DFT results

Ga₉Ru₅Y₂ (space group I4/mmm)
functional: r2SCAN meta-GGA
imaginary part of the interband dielectric function at 0.5 eV: 10
imaginary part of the interband dielectric function at 0.75 eV: 12
imaginary part of the interband dielectric function at 1 eV: 17
imaginary part of the interband dielectric function at 1.25 eV: 28
imaginary part of the interband dielectric function at 1.5 eV: 24
imaginary part of the interband dielectric function at 2 eV: 22

HfNi₄Si₄Zr₂ (space group Immm)
functional: r2SCAN meta-GGA
imaginary part of the interband dielectric function at 3 eV: 15
imaginary part of the interband dielectric function at 5 eV: 10

Ni₃Rh₄Si (space group I4/mmm)
functional: r2SCAN meta-GGA
imaginary part of the interband dielectric function at 0.5 eV: 93
imaginary part of the interband dielectric function at 0.75 eV: 80
imaginary part of the interband dielectric function at 1 eV: 73
imaginary part of the interband dielectric function at 1.25 eV: 53
imaginary part of the interband dielectric function at 1.5 eV: 34
imaginary part of the interband dielectric function at 2 eV: 26

AgBaNiP (space group P4/nmm)
functional: r2SCAN meta-GGA
imaginary part of the interband dielectric function at 0.5 eV: 48
imaginary part of the interband dielectric function at 0.75 eV: 28
imaginary part of the interband dielectric function at 1 eV: 16
imaginary part of the interband dielectric function at 1.25 eV: 11
imaginary part of the interband dielectric function at 1.5 eV: 10
imaginary part of the interband dielectric function at 2 eV: 8.5

PdAuS2 (space group R-3m)
functional: r2SCAN meta-GGA
imaginary part of the interband dielectric function at 0.5 eV: 35
imaginary part of the interband dielectric function at 0.75 eV: 10
imaginary part of the interband dielectric function at 1 eV: 2.8
imaginary part of the interband dielectric function at 1.25 eV: 2.5
imaginary part of the interband dielectric function at 1.5 eV: 8.3
imaginary part of the interband dielectric function at 2 eV: 14

Y2PdGa6 (space group P-3m1)
functional: r2SCAN meta-GGA
imaginary part of the interband dielectric function at 0.5 eV: 80
imaginary part of the interband dielectric function at 0.75 eV: 51
imaginary part of the interband dielectric function at 1 eV: 44
imaginary part of the interband dielectric function at 1.25 eV: 45
imaginary part of the interband dielectric function at 1.5 eV: 33
imaginary part of the interband dielectric function at 2 eV: 23

Zr4C2Te (space group R-3m)
functional: r2SCAN meta-GGA
imaginary part of the interband dielectric function at 3 eV: 10
imaginary part of the interband dielectric function at 5 eV: 11

Ti2Bi (space group I4/mmm)
functional: r2SCAN meta-GGA
imaginary part of the interband dielectric function at 3 eV: 18
imaginary part of the interband dielectric function at 5 eV: 11

Y2InN (space group P63/mmc)
functional: r2SCAN meta-GGA
imaginary part of the interband dielectric function at 3 eV: 6.0
imaginary part of the interband dielectric function at 5 eV: 6.0

AlHfMn₄ (space group F4̄3m)
functional: r2SCAN meta-GGA
imaginary part of the interband dielectric function at 0.5 eV: 88
imaginary part of the interband dielectric function at 0.75 eV: 58
imaginary part of the interband dielectric function at 1 eV: 49
imaginary part of the interband dielectric function at 1.25 eV: 45
imaginary part of the interband dielectric function at 1.5 eV: 43
imaginary part of the interband dielectric function at 2 eV: 28

Sr2IrPt3Si4 (space group P-4m2)
functional: r2SCAN meta-GGA
imaginary part of the interband dielectric function at 0.5 eV: 41
imaginary part of the interband dielectric function at 0.75 eV: 54
imaginary part of the interband dielectric function at 1 eV: 35
imaginary part of the interband dielectric function at 1.25 eV: 36
imaginary part of the interband dielectric function at 1.5 eV: 25
imaginary part of the interband dielectric function at 2 eV: 15

AlAu₈Mg₂ (space group Immm)
functional: r2SCAN meta-GGA
imaginary part of the interband dielectric function at 0.5 eV: 85
imaginary part of the interband dielectric function at 0.75 eV: 66
imaginary part of the interband dielectric function at 1 eV: 46
imaginary part of the interband dielectric function at 1.25 eV: 34
imaginary part of the interband dielectric function at 1.5 eV: 22
imaginary part of the interband dielectric function at 2 eV: 13

Mn₃Rh₄Zr (space group Im3̄m)
functional: r2SCAN meta-GGA
imaginary part of the interband dielectric function at 3 eV: 15
imaginary part of the interband dielectric function at 5 eV: 12

BS₄Se₃Y₈ (space group R3̄m)
functional: r2SCAN meta-GGA
imaginary part of the interband dielectric function at 0.5 eV: 48
imaginary part of the interband dielectric function at 0.75 eV: 21
imaginary part of the interband dielectric function at 1 eV: 14
imaginary part of the interband dielectric function at 1.25 eV: 8.5
imaginary part of the interband dielectric function at 1.5 eV: 7.0
imaginary part of the interband dielectric function at 2 eV: 4.9

MgAg4Sn (space group C2/m)
functional: r2SCAN meta-GGA
imaginary part of the interband dielectric function at 0.5 eV: 61
imaginary part of the interband dielectric function at 0.75 eV: 52
imaginary part of the interband dielectric function at 1 eV: 52
imaginary part of the interband dielectric function at 1.25 eV: 41
imaginary part of the interband dielectric function at 1.5 eV: 34
imaginary part of the interband dielectric function at 2 eV: 16

Nb4Ru4Ir (space group I4/mmm)
functional: r2SCAN meta-GGA
imaginary part of the interband dielectric function at 3 eV: 29
imaginary part of the interband dielectric function at 5 eV: 13

Hg₄Pd (space group Im3̄m)
functional: r2SCAN meta-GGA
imaginary part of the interband dielectric function at 3 eV: 7.0
imaginary part of the interband dielectric function at 5 eV: 4.6

AlSc₅Zn₄ (space group P4/mmm)
functional: r2SCAN meta-GGA
imaginary part of the interband dielectric function at 0.5 eV: 11
imaginary part of the interband dielectric function at 0.75 eV: 4.8
imaginary part of the interband dielectric function at 1 eV: 8.4
imaginary part of the interband dielectric function at 1.25 eV: 20
imaginary part of the interband dielectric function at 1.5 eV: 26
imaginary part of the interband dielectric function at 2 eV: 20

Cu₂Ga₃Sr (space group P6/mmm)
functional: r2SCAN meta-GGA
imaginary part of the interband dielectric function at 3 eV: 9.8
imaginary part of the interband dielectric function at 5 eV: 6.8

HfZnZr (space group Fmmm)
functional: r2SCAN meta-GGA
imaginary part of the interband dielectric function at 3 eV: 14
imaginary part of the interband dielectric function at 5 eV: 7.2

cubic perovskite BaGeO₃ (space group Pm3̄m)
functional: r2SCAN meta-GGA
imaginary part of the interband dielectric function at 0.5 eV: 2.4
imaginary part of the interband dielectric function at 0.75 eV: 2.1
imaginary part of the interband dielectric function at 1 eV: 1.8
imaginary part of the interband dielectric function at 1.25 eV: 1.5
imaginary part of the interband dielectric function at 1.5 eV: 1.4
imaginary part of the interband dielectric function at 2 eV: 1.1

Ti2Ni2Rh (space group P4/mbm)
functional: r2SCAN meta-GGA
imaginary part of the interband dielectric function at 0.5 eV: 92
imaginary part of the interband dielectric function at 0.75 eV: 51
imaginary part of the interband dielectric function at 1 eV: 38
imaginary part of the interband dielectric function at 1.25 eV: 31
imaginary part of the interband dielectric function at 1.5 eV: 28
imaginary part of the interband dielectric function at 2 eV: 23

AuNSc₃ (space group Imma)
functional: r2SCAN meta-GGA
imaginary part of the interband dielectric function at 3 eV: 9.5
imaginary part of the interband dielectric function at 5 eV: 8.2

As₄Ba₃Pt₂Zn₂ (space group P3̄m1)
functional: r2SCAN+rVV10
imaginary part of the interband dielectric function at 0.5 eV: 0.71
imaginary part of the interband dielectric function at 0.75 eV: 2.6
imaginary part of the interband dielectric function at 1 eV: 4.8
imaginary part of the interband dielectric function at 1.25 eV: 11
imaginary part of the interband dielectric function at 1.5 eV: 13
imaginary part of the interband dielectric function at 2 eV: 7.5